DFT (r2SCAN) run on Ca-Mg-Ga compound CaMgGa₃ (Cmcm) finished: imaginary part of the interband dielectric function at 0.5 eV = 44, imaginary part of the interband dielectric function at 0.75 eV = 26, imaginary part of the interband dielectric function at 1 eV = 18, imaginary part of the interband dielectric function at 1.25 eV = 12, imaginary part of the interband dielectric function at 1.5 eV = 11, imaginary part of the interband dielectric function at 2 eV = 19